DFT results

compound & symmetry & system & theory & result \\
\hline
tetragonal ordered ZnS0.25Te0.75 & I-42m, #121 & - & r²SCAN & E_form -0.64 eV atom⁻¹ \\
monoclinic TiTa2VSi8 & C2, #5 & neutral missing Si atom (Va_Si) (next to 2 Si, 4 Ta and 2 Ti), 36 atoms per supercell, pure elements as reference & GGA-PBEsol & ΔEf -0.08 eV \\
TlFeF6 & R-3 & - & PBEsol+DMFT & largest long-lived d-shell local moment in the paramagnetic state 4.794 μB; maximum short-time (τ = 0) d-shell moment 4.813 μB \\
tetragonal Ba2HfS2Se2 & I4/mmm, #139 & (100)-oriented surface, film thickness 12.3 Å & N12-SX & calculated energy gap 1.54 eV \\
orthorhombic MgNiSi & Pnma, #62 & Cu atom occupying a Ni lattice site (Cu_Ni), site fraction 1/8 & HISS & average DOS within approximately ±0.4 eV of the Fermi level 0.265 states/eV per atom \\
tetragonal RuIrO4 & I4_1md, #109 & (110)-oriented surface, film thickness 4.5 Å & r2SCAN+rVV10 & E_vac − EF 5.84 eV \\
tetragonal Sc2NiGa & P4/mmm, #123 & - & r²SCAN & a-axis length 3.235 Å; length of lattice vector c 6.546 Å; theoretical density 5.292 g/cm^3; average nearest-neighbor distance 2.780 Å; shortest interatomic distance 2.745 Å \\
monoclinic Ag4SiCO6 & Pm, #6 & - & DFT-LDA & average DOS within approximately ±0.4 eV of the Fermi level 0.121 states/eV per atom \\
TaW2Mo2Si10 & I4/mmm & Sn substituting for Si (next to 5 Si, 1 Ta and 4 W), 10% Sn & SOGGA11 & average DOS within approximately ±0.4 eV of the Fermi level 0.207 states/eV per atom \\
monoclinic Ti3Al2 & C2/m, #12 & - & PBEsol+DMFT & largest long-lived d-shell local moment in the paramagnetic state 0.304 μB; maximum short-time (τ = 0) d-shell moment 1.679 μB; quasiparticle mass enhancement 1.278 \\
Hf2Nb3C5 & C2/m & W substituting for Nb (site 2 of 2), 1 in 9 & MACE-MPA-0 (machine-learned potential) & energy of substitution 1.26 eV \\
Fe2Pt3 & Fdd2 & (100) surface, 4.6 Å film & PET-OMat-S (machine-learned potential) & surface energy γ 1.50 J/m^2 \\